With r2SCAN, with faces that a learned potential relaxed and DFT didn't, we obtain for cubic InNY3 in No. 221 an E_f (5 nm NP, from slabs relaxed by MLIP, not DFT) of -0.919 eV per atom.
Calculations on tetragonal Co3Ga16Y4 in No. 123 with r2SCAN, with faces that a learned potential relaxed and DFT didn't yield an E_f (5 nm NP, from slabs relaxed by MLIP, not DFT) of -0.314 eV per atom.